Computed values

Calculations on the point defect F_{O} (site 1 of 3) in monoclinic GeO6Te2 (P2_1/c) (8.33% F substitution) with DFT (PBEsol) (remark: doubtful) yield a max. atomic spin moment m_s of 0.120 μB.
With DFT (PBE), we obtain for Al substituting for Ni in CoNiC2O6 (R-3) (1 in 4) a max. atomic spin moment m_s of 2.423 μB.